DFT results

crystal, space group, case, method, remark, result
Zr-Cu-Al compound ZrCuAl, "P6̄m2, hexagonal", "Cu_Al⁰, 36-atom supercell, referenced to the pure elements", LDA, doubtful: it includes the strain energy of another functional's geometry, defect formation enthalpy ΔHf 1.38 eV
Ta-Ru compound Ta₂Ru, "Cmcm, orthorhombic", "V_Ru⁰, calculated in a cell of 36 atoms", r2SCAN, -, N(E) within ~0.4 eV of EF 0.663 states/eV per atom
Hf₃Zr₃CN₅, "Pmm2, orthorhombic", "V_N⁰ (site 5 of 5), 24-atom supercell, referenced to the pure elements", HSE06, doubtful: it includes the strain energy of another functional's geometry, defect formation enthalpy ΔHf 3.19 eV
Ti6TaAlC4, P-6m2, "neutral Ti-on-Ta antisite, 48-atom cell", PBEsol, -, N(E) within ~0.4 eV of EF 0.470 states/eV per atom
V-W-Mo compound V₃W₃Mo₂, "Immm, orthorhombic", "(010) facet, thickness t = 6.5 Å", r2SCAN, -, N(E) within ~0.2 eV of EF 1.038 states/eV per atom
Ba2Au3Zn4Ge, P-4m2, "Ag substituting for Au (5-fold site), 16.7% Ag", BEEF-vdW, -, N(E) within ~0.4 eV of EF 0.463 states/eV per atom
Cd₄HgS₄Se, "R3m, rhombohedral", "(112̄0) facet, thickness t = 8.3 Å", Stillinger-Weber (force field), -, specific surface energy 0.83 J/m^2
La2Pd4As3P, P-4m2, -, r2SCAN, -, N(E) within ~0.4 eV of EF 0.356 states/eV per atom